First-principles data

We ran DFT-HSE06 on phosphorus incorporated on the arsenic sublattice in ScZr2As (space group Cmcm, No. 63) (substitution level 1/6) and found that its DOS within ~0.4 eV of E_F is 0.626 states/eV per atom.
We ran HISS on WTiMo2Te8 (space group P-6m2, No. 187) and found that its DOS within ~0.4 eV of E_F is 0.076 states/eV per atom.
We ran SG4 on Ni2CuTe4S2 (space group Cm) and found that its DOS within ~0.4 eV of E_F is 0.573 states/eV per atom.
When N substituting for Se in Zr5Sb3Se (space group P63/mcm) (1 in 4) is calculated with DFT-HSE06, the DOS within ~0.4 eV of E_F is 0.425 states/eV per atom.
When Cu substituting for Au in Sc3PtAu2In3 (space group P31m) (1 in 6) is calculated with DFT-HSE06, the DOS within ~0.4 eV of E_F is 0.324 states/eV per atom.
When manganese incorporated on the cobalt sublattice in Ta2CrCo3 (space group R-3m, No. 166) (substitution level 1/12) is calculated with DFT-r2SCAN, the DOS within ~0.4 eV of E_F is 1.125 states/eV per atom.
We ran WC on MnFeAu8Zn6 (space group I4/mmm, No. 139) and found that its DOS within ~0.4 eV of E_F is 0.412 states/eV per atom, its spin polarization near the Fermi level is -35.25 % and its maximum site-projected spin moment is 3.892 μ_B.
We ran OFR2 on TaNi3 (space group Pm-3n, No. 223) and found that its DOS within ~0.4 eV of E_F is 0.876 states/eV per atom.